Within DFT-PBEsol, CdHgSe2 [R3m] is found to have a ΔHf of -0.40 eV/atom.

Within RPBE, Pd2AgSn2 [P3m1] is found to have a ΔHf of -0.35 eV/atom.

Within PET-OMat-S (machine-learned potential), FeMn2Sn [Fm-3m] is found to have a ΔHf of 0.09 eV/atom.

Na2NiCoAs2 [P-4m2] was studied in PET-OMat-S (machine-learned potential), where its ΔHf equals -0.35 eV/atom.

Al2PAs [R3m] was studied in DFT (LDA) (remark: doubtful: it includes the strain energy of another functional's geometry), where its ΔHf equals -0.53 eV/atom.

Li2TaNbO6 [R-3] was studied in DFT-PBEsol (remark: doubtful: it includes the strain energy of another functional's geometry), where its ΔHf equals -2.71 eV/atom.

Within DFT-PBEsol, Sr2HfNbO6 [P4/mmm] is found to have a ΔHf of -3.13 eV/atom.

Zr3Fe8Al [R3m] was studied in DFT-PBE, where its ΔHf equals -0.30 eV/atom.

Within MACE-MPA-0 (machine-learned potential), Zn6S3Se2Te [P3m1] is found to have a ΔHf of -0.69 eV/atom.

Within DFT-PBE, Rh4Ni4Zn5C4 [Cmmm] is found to have a ΔHf of 0.18 eV/atom.

CeIr5 [P6/mmm] was studied in DFT (LDA) (remark: doubtful: it includes the strain energy of another functional's geometry), where its ΔHf equals -0.26 eV/atom.

Within vdW-DF-C09, Ga6P5As [P3m1] is found to have a ΔHf of -0.35 eV/atom.

MgZnGe2O6 [R3] was studied in DFT-PBEsol, where its ΔHf equals -1.98 eV/atom.

Mn5Co3 [Im-3m] was studied in r2SCAN+rVV10 (remark: doubtful: it includes the strain energy of another functional's geometry), where its ΔHf equals 0.07 eV/atom.

WIrCoNi [Pmmm] was studied in TPSS, where its ΔHf equals -0.09 eV/atom.

NaKHgTe2 [P-4m2] was studied in AM05 (remark: doubtful: it relaxed to a cell whose proportions differ from the given one's by over 8%), where its ΔHf equals -0.51 eV/atom.

Within PET-OMAD-S (machine-learned potential), In4AlBAs6 [C222] is found to have a ΔHf of -0.10 eV/atom.

Within r2SCAN+rVV10, Ti2CO2 [I-4m2] is found to have a ΔHf of -2.01 eV/atom.

BaCaSn2O6 [P4/mmm] was studied in DFT-PBEsol, where its ΔHf equals -2.25 eV/atom.

Within DFT-r2SCAN, TiTa2NbO8 [Cmmm] (remark: doubtful: it includes the strain energy of another functional's geometry) is found to have a ΔHf of -2.98 eV/atom.

Within PW91, Ba2MnMoO6 [P4/mmm] (remark: doubtful: it includes the strain energy of another functional's geometry) is found to have a ΔHf of -2.50 eV/atom.

LiCa2LaTi4O12 [I4/mmm] was studied in DFT-PBEsol (remark: doubtful: it includes the strain energy of another functional's geometry), where its ΔHf equals -3.10 eV/atom.

Within DFT-PBEsol, HfTa2Nb2N5 [I4/mmm] is found to have a ΔHf of -1.33 eV/atom.

MgZnO2 [R-3m] was studied in DFT-PBE, where its ΔHf equals -2.01 eV/atom.